* Fe3Zn (Fm-3m, #225): SevenNet-l3i5 (machine-learned potential) (remark: doubtful: the cell is unstable against strain in DFT) elastic stiffness c11 195.8 GPa, elastic stiffness c12 198.9 GPa, elastic stiffness c44 54.98 GPa
* CuAuAgSn2 (P3m1, #156): PET-OMat-S (machine-learned potential) (remark: doubtful: the cell is unstable against strain in DFT) elastic stiffness c11 66.93 GPa, elastic stiffness c12 79.84 GPa, elastic stiffness c13 57.86 GPa, elastic stiffness c33 117.3 GPa, elastic stiffness c44 4.94 GPa
* Pb2TaO4 (I4/mmm, #139): PBEsol (remark: doubtful: the cell is unstable against strain in DFT) elastic stiffness c11 286.9 GPa, elastic stiffness c12 84.29 GPa, elastic stiffness c13 89.90 GPa, elastic stiffness c33 180.3 GPa, elastic stiffness c44 -87.86 GPa
* CdLi4As2 (R-3m, #166): PET-OMAD-S (machine-learned potential) elastic stiffness c11 71.40 GPa, elastic stiffness c12 41.12 GPa, elastic stiffness c13 13.75 GPa, elastic stiffness c33 88.72 GPa, elastic stiffness c44 18.79 GPa
* Sc4Ni (I4/m, #87): PET-OMat-S (machine-learned potential) elastic stiffness c11 62.37 GPa, elastic stiffness c12 54.44 GPa, elastic stiffness c13 42.75 GPa, elastic stiffness c33 111.6 GPa, elastic stiffness c44 31.93 GPa
* lead sulfide (R3m, #160): PET-OMat-S (machine-learned potential) (remark: doubtful: the cell is unstable against strain in DFT) elastic stiffness c11 49.70 GPa, elastic stiffness c12 51.00 GPa, elastic stiffness c13 9.01 GPa, elastic stiffness c33 31.34 GPa, elastic stiffness c44 11.09 GPa
* RuNi2Si4 (R-3m, #166): MACE-MPA-0 (machine-learned potential) elastic stiffness c11 145.6 GPa, elastic stiffness c12 147.8 GPa, elastic stiffness c13 127.2 GPa, elastic stiffness c33 314.0 GPa, elastic stiffness c44 93.72 GPa
* LaCoSn6 (P4/mmm, #123): PET-OMat-S (machine-learned potential) (remark: doubtful: the cell is unstable against strain in DFT) elastic stiffness c11 65.09 GPa, elastic stiffness c12 59.35 GPa, elastic stiffness c13 38.32 GPa, elastic stiffness c33 98.44 GPa, elastic stiffness c44 -5.12 GPa
* Cu3P (Pm-3m): PBEsol (remark: doubtful: the cell is unstable against strain in DFT) elastic stiffness c11 195.6 GPa, elastic stiffness c12 10.92 GPa, elastic stiffness c44 -5.47 GPa
* PdTaF6 (Fm-3m): PBEsol elastic stiffness c11 34.17 GPa, elastic stiffness c12 37.18 GPa, elastic stiffness c44 2.03 GPa
* BaNi3Si (P4/nmm, #129), on the lattice of BaAu3Si: SevenNet-0 (machine-learned potential) elastic stiffness c11 37.08 GPa, elastic stiffness c12 22.73 GPa, elastic stiffness c13 3.51 GPa, elastic stiffness c33 -12.19 GPa, elastic stiffness c44 9.18 GPa
* face-centered tetragonal indium: r2SCAN (remark: doubtful: the cell's symmetry or starting geometry may have kept it from a lower structure) elastic stiffness c11 65.72 GPa, elastic stiffness c12 56.74 GPa, elastic stiffness c13 48.54 GPa, elastic stiffness c33 47.17 GPa, elastic stiffness c44 8.18 GPa; vs measured: C11 = 45.1 GPa (bct, single crystal, 300 K), C12 = 39.44 GPa (tetragonal), C13 = 40.5 GPa (single crystal, 293 K), C33 = 44.4 GPa (single crystal, 293 K), C44 = 6.51 GPa (tetragonal, single crystal, 300 K, adiabatic)
* HfV2NiSi2 (R-3m, #166): SevenNet-l3i5 (machine-learned potential) (remark: doubtful: it relaxed to a cell whose proportions differ from the given one's by over 8%) elastic stiffness c11 118.9 GPa, elastic stiffness c12 136.0 GPa, elastic stiffness c13 131.8 GPa, elastic stiffness c33 199.2 GPa, elastic stiffness c44 91.43 GPa
* magnesium hexaboride (Pm-3m, #221): PET-OMat-S (machine-learned potential) (remark: doubtful: the cell is unstable against strain in DFT) elastic stiffness c11 424.5 GPa, elastic stiffness c12 20.07 GPa, elastic stiffness c44 -27.55 GPa
* Ti6RuPd (Pm-3, #200): LDA (remark: doubtful: the cell is unstable against strain in DFT) elastic stiffness c11 208.1 GPa, elastic stiffness c12 155.3 GPa, elastic stiffness c44 -142.4 GPa
* Y2Au5P2 (P4/mmm): PET-OMat-S (machine-learned potential) elastic stiffness c11 110.0 GPa, elastic stiffness c12 87.42 GPa, elastic stiffness c13 93.93 GPa, elastic stiffness c33 96.77 GPa, elastic stiffness c44 -18.00 GPa
* VPbO2 (R-3m, #166): MACE-MPA-0 (machine-learned potential) elastic stiffness c11 193.2 GPa, elastic stiffness c12 152.8 GPa, elastic stiffness c13 8.04 GPa, elastic stiffness c33 149.8 GPa, elastic stiffness c44 -8.42 GPa
* Ti8Re (I4/mmm): PET-OMat-S (machine-learned potential) (remark: doubtful: the cell is unstable against strain in DFT) elastic stiffness c11 -251.9 GPa, elastic stiffness c12 479.5 GPa, elastic stiffness c13 92.02 GPa, elastic stiffness c33 159.8 GPa, elastic stiffness c44 39.25 GPa
* ScCu3P2 (P-3m1, #164): PET-OMat-S (machine-learned potential) elastic stiffness c11 215.6 GPa, elastic stiffness c12 117.7 GPa, elastic stiffness c13 74.62 GPa, elastic stiffness c33 130.3 GPa, elastic stiffness c44 19.72 GPa
* Li2VF6 (P-31m): SevenNet-0 (machine-learned potential) elastic stiffness c11 39.62 GPa, elastic stiffness c12 80.48 GPa, elastic stiffness c13 36.77 GPa, elastic stiffness c33 98.43 GPa, elastic stiffness c44 -66.04 GPa
* La2PdAgO6 (R-3, #148): SevenNet-l3i5 (machine-learned potential) elastic stiffness c11 146.1 GPa, elastic stiffness c12 106.7 GPa, elastic stiffness c13 57.64 GPa, elastic stiffness c33 109.9 GPa, elastic stiffness c44 6.92 GPa
* WRu (Pm-3m, #221): HISS (remark: doubtful: the cell is unstable against strain in DFT) elastic stiffness c11 224.0 GPa, elastic stiffness c12 357.9 GPa, elastic stiffness c44 126.2 GPa
* VRuMn2 (P4/mmm, #123): PET-OMat-S (machine-learned potential) (remark: not the ground state) elastic stiffness c11 156.0 GPa, elastic stiffness c12 223.3 GPa, elastic stiffness c13 148.3 GPa, elastic stiffness c33 221.4 GPa, elastic stiffness c44 80.11 GPa
* Ti (Im-3m): vdW-DF2 (remark: doubtful: the cell is unstable against strain in DFT) elastic stiffness c11 90.38 GPa, elastic stiffness c12 108.7 GPa, elastic stiffness c44 36.00 GPa
* Sc2MnVO6 (R3, #146): MACE-MPA-0 (machine-learned potential) elastic stiffness c11 26.55 GPa, elastic stiffness c12 376.2 GPa, elastic stiffness c13 103.6 GPa, elastic stiffness c33 227.7 GPa, elastic stiffness c44 43.59 GPa
* Al4Co5 (I4/mmm, #139), on the lattice of Fe4Co5: MACE-MPA-0 (machine-learned potential) elastic stiffness c11 63.49 GPa, elastic stiffness c12 320.6 GPa, elastic stiffness c13 160.0 GPa, elastic stiffness c33 272.1 GPa, elastic stiffness c44 140.2 GPa
* Ca2Ni4AgSb3 (P-4m2, #115): PET-OMat-S (machine-learned potential) elastic stiffness c11 124.5 GPa, elastic stiffness c12 43.45 GPa, elastic stiffness c13 76.39 GPa, elastic stiffness c33 122.8 GPa, elastic stiffness c44 -34.67 GPa
* Cu3TeO3F3 (R3, #146): PBEsol (remark: doubtful: the cell is unstable against strain in DFT) elastic stiffness c11 120.3 GPa, elastic stiffness c12 151.5 GPa, elastic stiffness c13 72.30 GPa, elastic stiffness c33 109.0 GPa, elastic stiffness c44 -23.53 GPa
* SrAg2Te2 (P-3m1, #164): PBEsol (remark: doubtful: the cell is unstable against strain in DFT) elastic stiffness c11 70.46 GPa, elastic stiffness c12 39.25 GPa, elastic stiffness c13 34.25 GPa, elastic stiffness c33 68.31 GPa, elastic stiffness c44 -19.33 GPa
* PbSiP2 (I-42d, #122): PBEsol (remark: doubtful: the cell is unstable against strain in DFT) elastic stiffness c11 130.7 GPa, elastic stiffness c12 70.50 GPa, elastic stiffness c13 43.58 GPa, elastic stiffness c33 52.76 GPa, elastic stiffness c44 20.97 GPa
* AuAg2SnBi (P3m1, #156): MACE-MPA-0 (machine-learned potential) elastic stiffness c11 54.15 GPa, elastic stiffness c12 47.98 GPa, elastic stiffness c13 51.31 GPa, elastic stiffness c33 64.29 GPa, elastic stiffness c44 24.82 GPa
* Cd2PbSe2Te (P3m1): MACE-MPA-0 (machine-learned potential) elastic stiffness c11 39.58 GPa, elastic stiffness c12 27.53 GPa, elastic stiffness c13 21.71 GPa, elastic stiffness c33 53.78 GPa, elastic stiffness c44 -5.91 GPa